Simulation summary

* AlBN2 (R3m, no. 160): PET-OMat-S (machine-learned potential) formation energy -0.99 eV per atom
* CeCu2GeSi (I4mm, no. 107), under biaxial strain of -1.6% in the (100) plane: DFT (PBEsol) theoretical band gap 0.00 eV
* AlInSb2 (P3m1, no. 156): DFT-LDA bulk modulus 51 GPa
* thortveitite-type magnesium diarsenate (C2/m, no. 12), under biaxial strain of -3% in the (010) plane: DFT (PBEsol) theoretical smallest direct gap 3.305 eV
* fluorite calcium difluoride, -1.5% strain applied along the [110] axis: PBE+D3(BJ) energy relative to the unstrained cell 1.223 meV/atom, uniaxial stress, positive in tension -1.405 GPa
* Fe (elemental iron) (Fm-3m, no. 225): PW91 density of states within about 0.2 eV of the Fermi level 1.745 states/eV per atom, mean Fermi velocity 3.617 10⁵ m/s, spin polarisation near the Fermi level -8.01 %
* Ga2NP (P3m1, no. 156): r²SCAN+rVV10 (remark: doubtful: it includes the strain energy of another functional's geometry) formation energy -0.32 eV per atom
* KRbAl2Ge2O8 (P3), +3% biaxial strain in the (0001) plane: HSE06 hybrid DFT theoretical band gap 5.15 eV